formula; case; theory; remark; result
a-SiO2 terminated by OH at an areal density of 4.1 nm⁻²; "band of the Si-O stretch of OH bonded to Si (mixed with the motion of the slab's own bonds; the lower in wavenumber of 2 such; one mode per cell) at the reacting site before the step O-SiHCl2* + H2O → O-SiHCl(OH)* + HCl (earlier: SiHCl3 binds at O-H and loses Cl as HCl), cell area 1.5 nm²"; rev-vdW-DF2; "such values missed their lab check in r2SCAN+rVV10; one small patch, and a learned potential made the glass"; harmonic wavenumber 910 cm-1
otherwise H-covered Ge(110); band of the bend of GeH bonded to three Ge (4 modes per cell) at the reacting site after the step SiH4(g) → SiH3* + H* (at two bonded surface atoms (bare Ge and bare Ge)), 1.4 nm² cell; r2SCAN+rVV10; the product may have lower forms; "harmonic freq. (intensity-weighted avg.) 576 cm-1; harmonic wavenumber ν̃ of the deuterated analogue (D instead of H) 413 cm-1"
Si(100)-(2×1), with one H on each dimer atom; "band of the Si-Si stretch of Si bonded to three C and Si (mixed with the motion of the slab's own bonds; one mode per cell) at the reacting site after the step Si-H* + SiMe3(NMe2) → Si-SiMe3* + HNMe2, 1.2 nm² cell"; rev-vdW-DF2; "the product may have lower forms; less sure, as it couples to atoms that were held"; harmonic wavenumber 425 cm-1
bare β-Si3N4(0001); "band of the umbrella of CH3 bonded to C (mixed with the wag of CH2 bonded to C and N; 6 modes per cell) at the reacting site after the step Hf(NEtMe)4 → Hf(NEtMe)3* + NEtMe*, 1.5 nm² cell"; r2SCAN+rVV10; "such values missed their lab check in r2SCAN+rVV10; the product may have lower forms"; harmonic freq. (intensity-weighted avg.) 1377 cm-1
hydroxyl-terminated monoclinic HfO2(-111) with 2.3 terminal and 2.3 bridged OH per nm²; "gain peak (mostly the O-H stretch of hydrogen-bonded OH bonded to two Hf; the lower in wavenumber of 2 such) in the infrared difference spectrum (after less before, reacting groups only, field normal to the surface, 20 cm-1 line width) of the step O-H* + WF6 → O-WF5* + HF, cell area 1.3 nm²"; r2SCAN+rVV10; "such values missed their lab check in r2SCAN+rVV10; the product may have lower forms"; harmonic wavenumber 3383 cm-1
gaseous TiF2⁻; doublet, anion of: titanium difluoride; ωB97X-D3(BJ); -; "harmonic vibrational frequency of mode 3 of 4 (ascending order) 529 cm-1; harmonic vibrational frequency of mode 4 of 4 (ascending order) 650 cm-1"
hydroxyl-covered (0001) face of alpha-Al2O3 with 15.3 bridged OH groups/nm²; "gain peak (mostly the O-H stretch of hydrogen-bonded OH bonded to two Al; the higher in wavenumber of 2 such) in the infrared difference spectrum (after less before, reacting groups only, field normal to the surface, 20 cm-1 line width) of the step O-H* + Hf(OMe)4 → O-Hf(OMe)3* + MeOH, cell area 1.4 nm²"; r2SCAN+rVV10; "such values missed their lab check in r2SCAN+rVV10; the product may have lower forms"; harmonic wavenumber 3454 cm-1
4H-SiC; Sc(Si)–C(Si) center, 4H polytype, charge 0, Cs symmetry, local vibrational mode: the highest of 4, mainly a stretch of C-C; PBEsol at r2SCAN's lattice; -; harmonic wavenumber 1240 cm-1
GaN; H(i)–S(N) center, charge 0, Cs symmetry, local vibrational mode: the 3rd highest of 3; PBEsol at r2SCAN's lattice; -; harmonic wavenumber 1158 cm-1